Computed values

spinel MgTi2O4, +2% (110) biaxial strain by DFT (r2SCAN) -> average DOS within approximately ±0.4 eV of the Fermi level 0.615 states/eV per atom, energy relative to the unstrained structure 7.200 meV atom⁻¹, average in-plane normal stress (+ tensile, − compressive) 5.318 GPa
BaSr3Ni4Si4 (space group I4mm, no. 107), at p = 4 GPa by r2SCAN+SOC -> average DOS within approximately ±0.4 eV of the Fermi level 0.660 states/eV per atom
Zr4Sc2C3 (space group C2/m, no. 12) by r2SCAN+rVV10 -> average DOS within approximately ±0.4 eV of the Fermi level 0.575 states/eV per atom, mixing enthalpy with respect to R-3m Sc2C and R-3m Zr2C 1.412 meV atom⁻¹
MnP-type cobalt arsenide by hybrid DFT (HSE06) -> average DOS within approximately ±0.4 eV of the Fermi level 0.334 states/eV per atom, maximum phonon frequency at Γ (simulation cell) 315.4 cm^-1
NbSi5C6 (space group P3m1, no. 156) by vdW-DF-cx -> average DOS within approximately ±0.4 eV of the Fermi level 0.201 states/eV per atom
CaMo2O4 (space group Cmcm, no. 63) by v2-sregTM -> average DOS within approximately ±0.4 eV of the Fermi level 0.296 states/eV per atom
B8 aluminum phosphide by WC -> average DOS within approximately ±0.4 eV of the Fermi level 0.196 states/eV per atom
Mg4Mn4Si3Ge (space group I4mm) by DFT-PBEsol (remark: not the ground state) -> average DOS within approximately ±0.4 eV of the Fermi level 0.547 states/eV per atom, spin polarization near EF -9.41 %, largest local spin magnetic moment μ_spin 1.802 μB
Gd3AlO (space group P-4m2, no. 115) by DFT-PBEsol -> average DOS within approximately ±0.4 eV of the Fermi level 1.062 states/eV per atom, largest local spin magnetic moment μ_spin 6.918 μB
Ti3V3MoW2Co3 (space group Imm2, no. 44) by DFT-PBEsol -> average DOS within approximately ±0.4 eV of the Fermi level 0.782 states/eV per atom, shear modulus (VRH average) 99.74 GPa, polycrystalline Young's modulus (Hill) 260.1 GPa, maximum phonon frequency at Γ (simulation cell) 321.5 cm^-1, mixing enthalpy with respect to F-43m TiVMoCo and F-43m TiVWCo 0.150 meV atom⁻¹, Voigt-Reuss-Hill Poisson ratio ν_VRH 0.304
YCoC (space group P4_2/mmc, no. 131) by hybrid DFT (HSE06) -> average DOS within approximately ±0.4 eV of the Fermi level 0.313 states/eV per atom, spin polarization near EF -30.55 %, largest local spin magnetic moment μ_spin 2.020 μB
Pt2S2SeTe (space group Pm, no. 6) by r2SCAN+D3(BJ) -> average DOS within approximately ±0.4 eV of the Fermi level 0.221 states/eV per atom
Sc6As2PSe3 (space group C2/m), +2.4% uniaxial strain along [100] by DFT (r2SCAN) -> average DOS within approximately ±0.4 eV of the Fermi level 0.408 states/eV per atom, energy relative to the unstrained structure 5.243 meV atom⁻¹, uniaxial stress (+ tensile, − compressive) 3.477 GPa
TiHg (space group P4/mmm) by DFT-PBEsol -> average DOS within approximately ±0.4 eV of the Fermi level 1.108 states/eV per atom, spin polarization near EF -9.05 %, largest local spin magnetic moment μ_spin 0.426 μB
CaEuPdPtGe6 (space group Amm2, no. 38) by AM05+U+SOC -> average DOS within approximately ±0.4 eV of the Fermi level 0.327 states/eV per atom, largest local spin magnetic moment μ_spin 6.705 μB, largest single-atom μ_orb (magnitude) 0.038 μB
BaPtSi3 (space group I4mm, no. 107) by r2SCAN+SOC -> average DOS within approximately ±0.4 eV of the Fermi level 0.312 states/eV per atom